cubic gadolinium oxide, neutral interstitial oxygen, 40-atom cell, Gd-rich
functional: DFT-r2SCAN
remark: doubtful: it includes the strain energy of another functional's geometry
energy of formation: 7.4 eV